Calculated properties

Within optB88-vdW//rev-vdW-DF2, the dissociation of adsorbed Rh(CH2CHCH2)3 into adsorbed Rh(CH2CHCH2)2(CH2CHCH) and H on CH2CHCH2-precovered Rh(111) (1.9 CH2CHCH2 per nm²) (periodic surface cell of 1.57 square nanometres) (remark: the same calculation in rev-vdW-DF2 missed its lab check on clean surfaces' barriers; the barrier may be far too high, as the path may not begin at the reactant's lowest pose) is found to have an activation barrier from the adsorbed reactant of 1.05 eV.
SiH2I2* → SiHI2* + H* on Ni/Si-terminated NiSi(111) with 8.6 preadsorbed CO per nm² (periodic surface cell of 1.16 square nanometres) was studied in r²SCAN+rVV10//rev-vdW-DF2 (remark: the same calculation in rev-vdW-DF2 missed its lab check on clean surfaces' barriers; the surface itself rearranges; it may split as it lands; the layer rearranges into a higher form than its reference, and a lower one may exist; the barrier may be too low, as DFT didn't follow the whole path), where its activation barrier from the adsorbed reactant equals 1.99 eV.